First-principles data

* 1T-TiS$_2$, Si$_\text{Ti}$ center, on 1 of 9 sublattice sites: HSE06+D3(BJ) computed largest energy gap near the Fermi level 0.339 eV, computed E$_{LUMO}$ − E$_{HOMO}$ 0.339 eV; vs experiment: undoped TiS2 (P-3m1): band gap = 0.2 eV (approximate, degenerate semiconductor)
* GeSi$_{13}$ [C2], H$_\text{i}^{×}$ center, 56-atom supercell: LMBJ computed largest energy gap near the Fermi level 1.007 eV, computed E$_{LUMO}$ − E$_{HOMO}$ 0.000 eV